* monoclinic HfO2 (space group P21/c), interstitial Ti, charge +3, spin 1/2, about C1 symmetry, nucleus: Hf with 7 O at 2.02 to 2.27 Å and 1 Ti at 2.69 Å, 2.69 Å from the atom with the most spin: HSE06 hybrid DFT (remark: hardly checked against measurements for such a metal; the isotropic part lacks core polarization) principal ¹⁷⁷Hf hyperfine value (smallest in size) 0.16 MHz, principal ¹⁷⁷Hf hyperfine value (middle in size) -6.82 MHz, principal ¹⁷⁷Hf hyperfine value (largest in size) -7.73 MHz